Compound  Space group  System  Functional  Shortest C–Mo bond length, q = +2 [angstrom]
2H-MoTe2  P63/mmc  C_i  DD-RSH-CAM  2.01